DFT results

CsPbI<sub>3</sub> (Cmcm) (-0.8% biaxial strain in the (001) plane) was studied in DFT (r2SCAN), where its longest Cs bond length in the first coordination shell equals 4.029 Å and its perpendicular strain ε<sub>⊥</sub> along the (001) normal equals 0.545 %.

Within hybrid DFT (HSE06), CsKMoOF<sub>5</sub> (Imm2) (-2% biaxial strain in the (010) plane) is found to have a longest Cs bond length in the first coordination shell of 3.282 Å and a perpendicular strain ε<sub>⊥</sub> along the (010) normal of 1.345 %.